Calculated properties

Calculations on the recoil ejection of Pt from the surface of clean (110)-oriented platinum surface (outward impulse perpendicular to the surface on the uppermost Pt atom with 7 Pt–Pt bonds to the slab, recoil energy 6.973 eV, 0 K cell of area 0.87 nm², single simulation) with r2SCAN molecular dynamics yield a force pulling the Pt back (at 22.17 fs) of 2.36 eV/Å, a force pulling the Pt back (at 41.23 fs) of 2.71 eV/Å, a force pulling the Pt back (at 67.28 fs) of 2.45 eV/Å, a force pulling the Pt back (at 98.28 fs) of 1.94 eV/Å, a force pulling the Pt back (at 128.06 fs) of 1.57 eV/Å and a force pulling the Pt back (at 176.06 fs) of 1.19 eV/Å.